Calculated properties

IrNb3B3 [C2/m, no. 12] by DFT-PBE => ΔEf -0.7 eV atom⁻¹
Gd6FeSb2 [P-62m] by DFT-PBE => ΔEf -0.6 eV atom⁻¹